Computed values

When a neutral Li vacancy in LiBiCl2Br2 (space group Cmmm) (24-atom cell, from the pure elements) is calculated with MACE-MPA-0+D3(BJ) (machine-learned potential), the formation enthalpy is 3.69 eV.
When a neutral Nb-site vacancy (site 2 of 2) in hafnium niobium oxide HfNb₃O₈ (space group R3̄m, rhombohedral) (36-atom cell, from the pure elements) is calculated with PBEsol, the formation enthalpy is 0.53 eV.
We ran PBEsol on a neutral O-site vacancy (6-fold site) in ordered SrZr₀.₅Ti₀.₅O₃ (space group I4/m, tetragonal) (30-atom cell, from the pure elements) and found that its formation enthalpy is 6.26 eV.
We ran LDA on a neutral Ga-site vacancy (4-fold site) in Na-Ga compound NaGa₄ (space group I4/mmm, tetragonal) (25-atom cell, Ga-rich) (remark: doubtful: it includes the strain energy of another functional's geometry) and found that its formation enthalpy is 1.10 eV.